An ordered alloy formed by replacing 1 out of every 8 In atoms with C in InP (indium phosphide) [F4̄3m] (F4̄3m In₇CP₈ cell, zero net charge, (111)[112̄] shear deformation with all other strains free to relax) was studied in r2SCAN (remark: not checked against measurements; the pure host may fail in another way; earlier instabilities weren't tested), where its ideal shear strength change (τ_alloy − τ_host)/τ_host equals -42.2 %.